DFT results

B11 TiAg [P4/nmm], (100) surface, 4.3 Å film
functional: PBEsol
surface energy σ: 1.87 J/m^2

(0001)-oriented intermetallic Tl3Pb surface [P63/mmc], 5.6 Å thick
functional: LDA
surface energy σ: 0.44 J/m^2

(110)-oriented theta-alumina surface, 8.6 Å thick
functional: PBE
surface energy σ: 1.79 J/m^2
measured: Al2O3 (phase not stated): mean surface energy = 0.905 J/m² (face)

(100)-oriented zirconia surface [P42/nmc], 9.0 Å thick
functional: PET-OMAD-S (machine-learned potential)
surface energy σ: 1.52 J/m^2
measured: ZrO2 (tetragonal, P42/nmc): mean surface energy = 0.9 J/m² (powder, nanostructure, surface enthalpy, nanocrystalline, area from XRD crystallite size, oxide melt solution calorimetry)

(010)-oriented In3PAsSb surface [Imm2], 4.4 Å thick
functional: r2SCAN
remark: doubtful: it includes the strain energy of another functional's geometry
surface energy σ: 0.45 J/m^2

(001)-oriented IrCoGeSi surface [P21], 4.7 Å thick
functional: PET-OMat-S (machine-learned potential)
surface energy σ: 1.14 J/m^2

(11-20)-oriented ferroelectric lithium tantalate surface, 10.3 Å thick
functional: PBEsol
surface energy σ: 1.33 J/m^2

Ga3AlN4 (gallium aluminum nitride) [P3m1], (11-20) face, 4.7 Å thick
functional: PET-OMat-S (machine-learned potential)
surface energy σ: 1.87 J/m^2

(010)-oriented pyrite-type palladium diselenide surface, 6.3 Å thick
functional: LDA
remark: doubtful: it includes the strain energy of another functional's geometry
surface energy σ: 0.60 J/m^2

Sc3AlN4 (scandium aluminum nitride) [R-3m], (11-20) face, 4.7 Å thick
functional: MACE-MPA-0 (machine-learned potential)
surface energy σ: 2.62 J/m^2

GaAlN2 [R-3m], (11-20) surface, 8.8 Å film
functional: LDA
remark: doubtful: it includes the strain energy of another functional's geometry
surface energy σ: 2.64 J/m^2

InGaS3 [C2/m], (001) surface, 14.0 Å film
functional: PBEsol
surface energy σ: 0.70 J/m^2

(100)-oriented intermetallic TaZrCu surface [I4mm], 7.2 Å thick
functional: PET-MAD-S 1.6 (machine-learned potential)
surface energy σ: 2.25 J/m^2

(11-20)-oriented tin carbide surface [P3m1], 3.5 Å thick
functional: LDA
remark: doubtful: it includes the strain energy of another functional's geometry
surface energy σ: 1.05 J/m^2

(110)-oriented intermetallic Mn2GaAl surface [Pmmm], 13.0 Å thick
functional: r2SCAN
remark: doubtful: it includes the strain energy of another functional's geometry
surface energy σ: 1.37 J/m^2

alpha-quartz SiO2 [P3121], (0001) surface, 9.2 Å film
functional: PBE
surface energy σ: 2.24 J/m^2
measured: SiO2 (quartz, P3121): mean surface energy = 0.78 J/m² (powder)

(100)-oriented TaAsP surface [C2/m], 12.0 Å thick
functional: PBE
surface energy σ: 1.54 J/m^2

Li2FCl [P3m1], (11-20) surface, 7.1 Å film
functional: SevenNet-0 (machine-learned potential)
surface energy σ: 0.09 J/m^2

(100)-oriented intermetallic Fe2CoNi surface [Imm2], 3.7 Å thick
functional: PBE
surface energy σ: 2.19 J/m^2

(11-20)-oriented In5P2As3 surface [R3m], 6.5 Å thick
functional: PBE+D3(BJ)
remark: doubtful: it includes the strain energy of another functional's geometry
surface energy σ: 0.75 J/m^2

PtTe (platinum telluride) [P63/mmc], (10-10) face, 14.6 Å thick
functional: r2SCAN
remark: doubtful: it includes the strain energy of another functional's geometry
surface energy σ: 0.36 J/m^2

GeSiCSn [P3m1], (11-20) surface, 7.4 Å film
functional: rev-vdW-DF2
remark: doubtful: it includes the strain energy of another functional's geometry
surface energy σ: 0.96 J/m^2

Zn2SeTe [P3m1], (11-20) surface, 8.4 Å film
functional: TPSS
remark: doubtful: it includes the strain energy of another functional's geometry
surface energy σ: 0.17 J/m^2

(010)-oriented molybdenum diphosphide surface [Cmc21], 11.2 Å thick
functional: MACE-MPA-0 (machine-learned potential)
surface energy σ: 1.28 J/m^2